Simulation summary

formula & space group & method & computed minimum direct band gap [eV] \\
\hline
PtO2 & Pa-3 & r2SCAN meta-GGA & 0.49 \\